ZrS(001)/hexagonal BN(0001) stack / r2SCAN+rVV10 (remark: this method failed a lab check: work of separation) / work of separation 0.377 J/m²
β-Ga<sub>1.75</sub>Al<sub>0.25</sub>O<sub>3</sub>/β-Ga<sub>0.5</sub>Al<sub>1.5</sub>O<sub>3</sub> heterostructure, coherently strained to (001)-oriented β-Al<sub>0.5</sub>Ga<sub>1.5</sub>O<sub>3</sub> / a dielectric-dependent hybrid + spin-orbit coupling / electron barrier from the first layer into the second 1.13 eV / computed first layer's gap 5.35 eV / computed second layer's gap 6.75 eV
Rh(001) coating on SrO-terminated SrTiO<sub>3</sub>(001) / r2SCAN+rVV10 / spacing 2.34 Å
FeP<sub>2</sub>(010)/Rb<sub>2</sub>PbCl<sub>6</sub>(111) stack / r2SCAN+rVV10 / work of separation 0.250 J/m² / shortest distance across 3.37 Å / interface dipole -0.109 eV
MgAg(100)/YSb(100) stack / r2SCAN+rVV10 / work of separation 1.28 J/m² / shortest distance across 2.76 Å / contact potential 0.135 eV
W<sub>0.75</sub>Mo<sub>0.25</sub>S<sub>2</sub>/PtSe<sub>2</sub> bilayer / r2SCAN+rVV10 with HSE06 band edges / electron barrier from the lower sheet into the upper 0.228 eV
V<sub>3</sub>Si(100)/V<sub>3</sub>B<sub>4</sub>(001) stack / r2SCAN+rVV10 / work of separation 4.93 J/m² / shortest distance across 2.20 Å / contact potential -0.295 eV
In(110)/ZrMo<sub>2</sub>(100) stack / r2SCAN+rVV10 / work of separation 3.36 J/m² / shortest distance across 2.83 Å / contact potential 0.155 eV
rock-salt NbN(100)/Te(10-10) stack / r2SCAN+rVV10 / shortest distance across 2.87 Å / interface dipole -1.72 eV
WC(11-20)/HfO<sub>2</sub>(011) (Pbca) stack / r2SCAN+rVV10 (remark: this method failed a lab check: work of separation) / work of separation 2.42 J/m²
MgTe(11-20)/MgSe(100) junction / r2SCAN+rVV10 with HSE06 band edges / valence offset (film less substrate) 0.119 eV / conduction offset (film less substrate) 0.695 eV
I4/mmm In(110) on Pm-3m TbMg(110), fit 3 / r2SCAN+rVV10 / work of separation 2.04 J/m² / shortest distance across 2.99 Å / contact potential 0.419 eV
interface between Lu and CdS(0001) / r2SCAN with HSE06 band edges (remark: this method failed a lab check: a barrier's change between two contacts on one III–V crystal; this method failed a lab check: a barrier's change between two nitrides or other such compounds on Si or Ge) / electron barrier 0.0679 eV / hole barrier 2.10 eV
CuAl(001) on a HgCdTe<sub>2</sub>(001) [zincblende (100)] substrate / r2SCAN+rVV10 with HSE06 band edges (remark: this method failed a lab check: a barrier's change between two metals on one substrate) / electron barrier -0.166 eV / hole barrier 0.598 eV
Ga<sub>0.875</sub>Al<sub>0.125</sub>N/Ga<sub>0.4375</sub>Al<sub>0.5625</sub>N heterostructure, coherently strained to (0001)-oriented AlN / HSE06 + spin-orbit coupling / electron barrier from the first layer into the second 0.546 eV / computed first layer's gap 3.58 eV / computed second layer's gap 4.54 eV
CdF<sub>2</sub>(110)/CuGaSe<sub>2</sub>(110) junction / r2SCAN+rVV10 with HSE06 band edges / valence offset (film less substrate) -4.06 eV / conduction offset (film less substrate) -0.202 eV
Pm-3n V3Sn(110) on P63mc CdSe(11-20) / r2SCAN+rVV10 (remark: this method failed a lab check: work of separation) / work of separation 2.62 J/m²
BaCu<sub>2</sub>S<sub>2</sub>(100)/BaNb<sub>2</sub>O<sub>6</sub>(010) junction / r2SCAN+rVV10 with HSE06 band edges / valence offset (film less substrate) 3.73 eV / conduction offset (film less substrate) 1.42 eV
YAlTe<sub>3</sub> (Pnma) / DFT (r2SCAN) / shear modulus 16 GPa / Young's modulus 39 GPa
La<sub>4</sub>CoSn (C2/m) / DFT (r2SCAN) / volume 30.0 Å³/atom
ScS(100) on a MgSe(100) substrate / r2SCAN+rVV10 with HSE06 band edges (remark: this method failed a lab check: a barrier's change between two metals on one substrate) / electron barrier 0.0746 eV / hole barrier 2.46 eV
hexagonal Nd(0001)/rhombohedral BaSnF₆(112̄0) stack / r2SCAN+rVV10 with HSE06 band edges (remark: this method failed a lab check: a barrier's change between two metals on one substrate; 4f levels left out) / electron barrier 0.693 eV / hole barrier 7.06 eV
Pd<sub>2</sub>Si(0001)/Y<sub>6</sub>WO<sub>12</sub>(11-20) stack / r2SCAN+rVV10 / shortest distance across 1.69 Å / interface dipole 2.37 eV
FeSi(110)/Ag<sub>3</sub>PO<sub>4</sub>(110) stack / r2SCAN+rVV10 / work of separation 2.17 J/m² / shortest distance across 1.74 Å / interface dipole 0.451 eV
Ni<sub>7</sub>PtSi<sub>8</sub> (P-1) / DFT (r2SCAN) / volume 12.3 Å³/atom
Pm-3m HoHg(100) on Fm-3m ScSe(100) / r2SCAN+rVV10 / work of separation 1.49 J/m² / shortest distance across 2.80 Å / contact potential 0.366 eV
Fm-3m Ag(100) on I-43m Ca4Al6O13(100) / r2SCAN+rVV10 with HSE06 band edges (remark: this method failed a lab check: a barrier's change between two metals on one substrate) / electron barrier 1.40 eV / hole barrier 4.20 eV
AlInP<sub>2</sub>(112) [zincblende (110)]/ZrSe<sub>2</sub>(0001) stack, lattice match 2 / r2SCAN+rVV10 / work of separation 0.233 J/m² / shortest distance across 3.16 Å / interface dipole -0.0843 eV
BaSiO<sub>3</sub>(001)/CaS(100) stack / r2SCAN+rVV10 / work of separation 0.615 J/m² / shortest distance across 2.34 Å / interface dipole -1.19 eV
Zr<sub>2</sub>S (P6<sub>3</sub>/mmc) / DFT (r2SCAN) / net magnetic moment 0.00 μB/atom
NiWO<sub>4</sub>(010)/MgWO<sub>4</sub>(010) junction / r2SCAN+rVV10 with HSE06 band edges / valence offset (film less substrate) 0.866 eV / conduction offset (film less substrate) -0.0609 eV
ScAl<sub>3</sub>N<sub>4</sub>(010) [wurtzite (11-20)]/Ba<sub>3</sub>V<sub>2</sub>O<sub>8</sub>(0001) stack / r2SCAN+rVV10 / work of separation 0.903 J/m² / shortest distance across 1.88 Å / interface dipole 2.25 eV